First-principles data

InAl$_2$N$_3$ [Cmc2$_1$, #36], (110) face, film 9.8 angstroms in thickness by PW91 -> calculated VBM–CBM gap 1.71 eV